DFT results

Sc4InN2S [P-6m2]
functional: r²SCAN
ρλ product along the least favorable axis: 174 ×10⁻¹⁶ Ω m²

CaAuGa₂ [Cmcm]
functional: r²SCAN
ρλ product along the least favorable axis: 19.9 ×10⁻¹⁶ Ω m²

Ca₆Ag₂S [P2₁/c]
functional: r²SCAN
ρλ product along the least favorable axis: 34.0 ×10⁻¹⁶ Ω m²

SrAu₁₀Sn [Pmmm]
functional: r²SCAN
ρλ product along the least favorable axis: 19.2 ×10⁻¹⁶ Ω m²

Mg₂CuGa₈ [P4/mmm]
functional: r²SCAN
ρλ product along the least favorable axis: 9.75 ×10⁻¹⁶ Ω m²

Ag6InGa8 [R-3]
functional: r²SCAN
ρλ product along the least favorable axis: 23.8 ×10⁻¹⁶ Ω m²

MgCo₄In₆ [I4̄2m]
functional: r²SCAN
ρλ product along the least favorable axis: 104 ×10⁻¹⁶ Ω m²

Ni₃PdZn₄ [R3̄m]
functional: r²SCAN
ρλ product along the least favorable axis: 9.17 ×10⁻¹⁶ Ω m²
current spin polarisation P: 26 %

Zr₂BC [Cmcm]
functional: r²SCAN
ρλ product along the least favorable axis: 24.9 ×10⁻¹⁶ Ω m²

Ba₂Ge₂Bi [P4/mbm]
functional: r2SCAN+rVV10
ρλ product along the least favorable axis: 42.7 ×10⁻¹⁶ Ω m²

Mn₄Ni₁₅Sb [P4/mmm]
functional: r²SCAN
ρλ product along the least favorable axis: 21.2 ×10⁻¹⁶ Ω m²
current spin polarisation P: 66 %

SrLaIr₄Ge₄ [P4/mmm]
functional: r²SCAN
ρλ product along the least favorable axis: 27.8 ×10⁻¹⁶ Ω m²